Computed values

surface-bound Si3H8 on silicon-terminated NbSi2(10-12) | detailed balance with unit sticking on r2SCAN+rVV10//rev-vdW-DF2 (remark: the same calculation in rev-vdW-DF2 missed its lab check on binding energies; some starts fell apart, so it may be short-lived) | log10 k_des (s⁻¹) at 200 °C 1.9 | log10 k_des (s⁻¹) at 300 °C 4.9 | log10 k_des (s⁻¹) at 400 °C 7.0
SiF2(ads) on Si-terminated WSi2(112), tetragonal phase | detailed balance with unit sticking on rev-vdW-DF2 (remark: this method missed its lab check on binding energies) | log10 k_des (s⁻¹) at 200 °C -1.7 | log10 k_des (s⁻¹) at 300 °C 1.5 | log10 k_des (s⁻¹) at 400 °C 3.8
SiI4 on the Si-terminated (111) surface of C54-phase TiSi2 | detailed balance with unit sticking on rev-vdW-DF2 (remark: this method missed its lab check on binding energies) | log10 k_des (s⁻¹) at 200 °C 9.2 | log10 k_des (s⁻¹) at 300 °C 10.4 | log10 k_des (s⁻¹) at 400 °C 11.3
SiH3N(C(CH3)(NCH3))(CH3)* on CoSi(100) (Co/Si termination) | detailed balance with unit sticking on RPBE//rev-vdW-DF2 (remark: the same calculation in rev-vdW-DF2 missed its lab check on binding energies; some starts fell apart, so it may be short-lived) | log10 k_des (s⁻¹) at 200 °C 10.1 | log10 k_des (s⁻¹) at 300 °C 11.9 | log10 k_des (s⁻¹) at 400 °C 13.1
CoH(PF3)4 adsorbed on the Al/Co-terminated CoAl(110) surface | detailed balance with unit sticking on r2SCAN+rVV10//rev-vdW-DF2 (remark: the same calculation in rev-vdW-DF2 missed its lab check on binding energies; the slab's lower magnetic state isn't used) | log10 k_des (s⁻¹) at 200 °C 11.6 | log10 k_des (s⁻¹) at 300 °C 12.6 | log10 k_des (s⁻¹) at 400 °C 13.2
Cu(111) with adsorbed AlH3(N(CH3)3) | detailed balance with unit sticking on optB88-vdW//rev-vdW-DF2 (remark: the same calculation in rev-vdW-DF2 missed its lab check on binding energies) | log10 k_des (s⁻¹) at 200 °C 1.4 | log10 k_des (s⁻¹) at 300 °C 4.1 | log10 k_des (s⁻¹) at 400 °C 5.9
BH2F/Mo(110) adsorption system | detailed balance with unit sticking on rev-vdW-DF2 (remark: this method missed its lab check on binding energies) | log10 k_des (s⁻¹) at 200 °C -4.6 | log10 k_des (s⁻¹) at 300 °C -0.9 | log10 k_des (s⁻¹) at 400 °C 1.7
SiH3I adsorbed at the Ni-terminated (100) face of δ-Ni2Si, with axes b < a < c | detailed balance with unit sticking on rev-vdW-DF2 (remark: this method missed its lab check on binding energies) | log10 k_des (s⁻¹) at 200 °C -7.6 | log10 k_des (s⁻¹) at 300 °C -3.4 | log10 k_des (s⁻¹) at 400 °C -0.5
SiClI3 bound to the Si-terminated (210) face of TiSi (unit cell with b < c < a) | detailed balance with unit sticking on r2SCAN+rVV10//rev-vdW-DF2 (remark: the same calculation in rev-vdW-DF2 missed its lab check on binding energies; an adsorbate has partly split; some starts fell apart, so it may be short-lived) | log10 k_des (s⁻¹) at 200 °C -5.5 | log10 k_des (s⁻¹) at 300 °C -1.7 | log10 k_des (s⁻¹) at 400 °C 1.0
SiF3I(ads) on the mixed Mo–Si termination of tetragonal MoSi2(110) | detailed balance with unit sticking on rev-vdW-DF2 (remark: this method missed its lab check on binding energies) | log10 k_des (s⁻¹) at 200 °C 8.3 | log10 k_des (s⁻¹) at 300 °C 9.6 | log10 k_des (s⁻¹) at 400 °C 10.5
AlHF2 adsorbed on Al/Rh-terminated RhAl(110) | detailed balance with unit sticking on rev-vdW-DF2 (remark: this method missed its lab check on binding energies) | log10 k_des (s⁻¹) at 200 °C -10.3 | log10 k_des (s⁻¹) at 300 °C -5.6 | log10 k_des (s⁻¹) at 400 °C -2.3
CH3NCH2 adsorbed on Ru/Si-terminated CsCl-type RuSi(110) | detailed balance with unit sticking on optB88-vdW//rev-vdW-DF2 (remark: the same calculation in rev-vdW-DF2 missed its lab check on binding energies) | log10 k_des (s⁻¹) at 200 °C 5.8 | log10 k_des (s⁻¹) at 300 °C 8.0 | log10 k_des (s⁻¹) at 400 °C 9.4
CH3CH(CH3)OH adsorbed on Ni(111) | detailed balance with unit sticking on r2SCAN+rVV10//rev-vdW-DF2 (remark: the same calculation in rev-vdW-DF2 missed its lab check on binding energies) | log10 k_des (s⁻¹) at 200 °C 7.5 | log10 k_des (s⁻¹) at 300 °C 9.1 | log10 k_des (s⁻¹) at 400 °C 10.1
Al(CH3CH(CH2)CH3)2(Me-amd)(ads) on Al3Sc(111) (Al/Sc termination), Me-amd: N,N'-dimethylacetamidinate | detailed balance with unit sticking on r2SCAN+rVV10//rev-vdW-DF2 (remark: the same calculation in rev-vdW-DF2 missed its lab check on binding energies) | log10 k_des (s⁻¹) at 200 °C 4.7 | log10 k_des (s⁻¹) at 300 °C 7.5 | log10 k_des (s⁻¹) at 400 °C 9.5
surface-bound CH3 on silicon-terminated CoSi2(111) | detailed balance with unit sticking on r2SCAN+rVV10//rev-vdW-DF2 (remark: the same calculation in rev-vdW-DF2 missed its lab check on binding energies) | log10 k_des (s⁻¹) at 200 °C -7.2 | log10 k_des (s⁻¹) at 300 °C -3.2 | log10 k_des (s⁻¹) at 400 °C -0.3
BH2F adsorbed on Ir(211) | detailed balance with unit sticking on RPBE//rev-vdW-DF2 (remark: the same calculation in rev-vdW-DF2 missed its lab check on binding energies; a bond is so stretched that an adsorbate may be little more than its pieces; some starts fell apart, so it may be short-lived) | log10 k_des (s⁻¹) at 200 °C 8.6 | log10 k_des (s⁻¹) at 300 °C 10.0 | log10 k_des (s⁻¹) at 400 °C 10.9
TaF5 on N-terminated ε-TaN(10-11) | detailed balance with unit sticking on optB88-vdW//rev-vdW-DF2 (remark: the same calculation in rev-vdW-DF2 missed its lab check on binding energies; some starts fell apart, so it may be short-lived) | log10 k_des (s⁻¹) at 200 °C -18.2 | log10 k_des (s⁻¹) at 300 °C -11.9 | log10 k_des (s⁻¹) at 400 °C -7.5
Al(CH3CH(CH2)CH3)2(acac) adsorbed on Al-terminated RuAl(100), acac: acetylacetonate | detailed balance with unit sticking on rev-vdW-DF2 (remark: this method missed its lab check on binding energies) | log10 k_des (s⁻¹) at 200 °C -9.8 | log10 k_des (s⁻¹) at 300 °C -4.4 | log10 k_des (s⁻¹) at 400 °C -0.6
Al(CH3)2Cl/Rh(111) adsorption system | detailed balance with unit sticking on r2SCAN+rVV10//rev-vdW-DF2 (remark: the same calculation in rev-vdW-DF2 missed its lab check on binding energies; some starts fell apart, so it may be short-lived; the slab's lower magnetic state isn't used) | log10 k_des (s⁻¹) at 200 °C -7.4 | log10 k_des (s⁻¹) at 300 °C -3.0 | log10 k_des (s⁻¹) at 400 °C 0.0
surface-bound SiF2 on silicon-terminated Mo3Si(110) | detailed balance with unit sticking on rev-vdW-DF2 (remark: this method missed its lab check on binding energies) | log10 k_des (s⁻¹) at 200 °C -3.2 | log10 k_des (s⁻¹) at 300 °C 0.3 | log10 k_des (s⁻¹) at 400 °C 2.6
Al(N(CH3)2)2Cl adsorbed on Al/Ni-terminated NiAl(110) | detailed balance with unit sticking on rev-vdW-DF2 (remark: this method missed its lab check on binding energies) | log10 k_des (s⁻¹) at 200 °C -7.7 | log10 k_des (s⁻¹) at 300 °C -3.0 | log10 k_des (s⁻¹) at 400 °C 0.4
SiF2 adsorbed on Si-terminated MnP-type RhSi(011) (axes b < a < c) | detailed balance with unit sticking on r2SCAN+rVV10//rev-vdW-DF2 (remark: the same calculation in rev-vdW-DF2 missed its lab check on binding energies) | log10 k_des (s⁻¹) at 200 °C -13.4 | log10 k_des (s⁻¹) at 300 °C -8.1 | log10 k_des (s⁻¹) at 400 °C -4.5
CO2 adsorbed on the N/Ti-terminated TiN(100) surface | detailed balance with unit sticking on r2SCAN+rVV10//rev-vdW-DF2 (remark: the same calculation in rev-vdW-DF2 missed its lab check on binding energies) | log10 k_des (s⁻¹) at 200 °C 5.0 | log10 k_des (s⁻¹) at 300 °C 7.1 | log10 k_des (s⁻¹) at 400 °C 8.5
CH3 adsorbed on the Si/Ti-terminated Ti5Si3(0001) surface | detailed balance with unit sticking on RPBE//rev-vdW-DF2 (remark: the same calculation in rev-vdW-DF2 missed its lab check on binding energies; its magnetic state may differ from rev-vdW-DF2's; the program warned about an electronic state) | log10 k_des (s⁻¹) at 200 °C -8.7 | log10 k_des (s⁻¹) at 300 °C -4.2 | log10 k_des (s⁻¹) at 400 °C -1.1